Task: estimate the CAM-B3LYP result for ordered In0.75Ga0.25As0.5Sb0.375P0.125 (Fmm2) (remark: doubtful: it includes the strain energy of another functional's geometry).
Answer: energy relative to the composition-weighted average of In3GaAs2Sb2 and In3GaAs2P2 in their Pmm2 forms 4.994 meV atom⁻¹

Task: estimate the DFT (PBEsol) result for ordered In0.75Ga0.25As0.5Sb0.125P0.375 (Fmm2).
Answer: energy relative to the composition-weighted average of In3GaAs2Sb2 and In3GaAs2P2 in their Pmm2 forms 4.385 meV atom⁻¹